## fcc Cu Σ17(410)[001] STGB with a solute Ru atom, area per solute atom of 0.79 nm²
r²SCAN results
remark: not checked against measurements
free-surface segregation energy from a substitutional site in bulk Cu (negative if bound) (solute at its most stable site on either fracture surface): -0.04 eV

## W at the Cu(111)/3C-SiC(111) coincidence interface with Si-terminated SiC, one solute per 0.72 nm² of interface, lattice-matched at 13:9 surface cells with a 13.9° twist, mismatch strain of -1.4% and -1.4% taken up by SiC
r²SCAN results
remark: not checked against measurements; an idealized interface, with no sites tried inside the SiC; the conductor would break within itself first; includes a transfer of charge that parted faces wouldn't have
free-surface segregation energy from a substitutional site in bulk Cu (negative if bound) (solute on the SiC fracture surface): 0.15 eV

## Y segregant at the Al-terminated Cu(111)/α-Al2O3(0001) coincidence interface, one solute per 0.72 nm² of interface, lattice-matched at 13:4 surface cells with a 13.9° twist, mismatch strain of -4.2% and -4.2% taken up by Al2O3
r²SCAN results
remark: not checked against measurements; an idealized interface, with no sites tried inside the Al2O3; the cell's two interfaces act on each other across the thin layer; a lower, rearranged form isn't counted; the fracture surfaces are metastable
free-surface segregation energy from a substitutional site in bulk Cu (negative if bound) (solute on the Cu fracture surface): -2.25 eV